First-principles data

Within ωB97M-V/SMD//B3LYP-D4, the second transition state in the aqueous cleavage of the Si-H bond of Si(SiH3)F2-H (a cluster model of silicon) by F⁻ with NH4⁺ (3 further explicit waters, etchant at 1 mol/L, its parts already together, associative path; at this point: Si-H breaks and 3 H transfers) is found to have a Si-H WBO (bond to leaving group) of 0.46, an IAO partial charge of the central Si of 1.51 e and a leaving-hydrogen IAO charge of -0.30 e.